Computed values

## InGaZnO4 in a low-density amorphous state at 4.75 g/cm³, O atom (bonded to 2 Ga and 1 Zn; 3.34 Å from the defect) at interstitial H (charge -1; as H on metal; nearest metals Zn at 1.6 Å, Zn at 1.7 Å, Ga at 3.7 Å, In at 3.8 Å and Zn at 3.9 Å)
HSE06 on r²SCAN geometries results
remark: such values missed their lab check; a learned potential made the glass; usually not the lowest form at this charge; includes a lasting rearrangement of the glass
¹⁷O quadrupole coupling C_Q (eQV_zz/h): 5.48 MHz

## amorphous mixed oxide of indium, gallium and zinc in the atomic proportions 1:4:1, O atom (bonded to 2 Ga and 1 Zn at 1.82 to 2.00 Å), quenched sample no. 1, free of defects
r2SCAN results
remark: such values missed their lab check; a learned potential made the glass
¹⁷O quadrupole coupling C_Q (eQV_zz/h): 5.08 MHz
quadrupolar asymmetry parameter ηQ: 0.09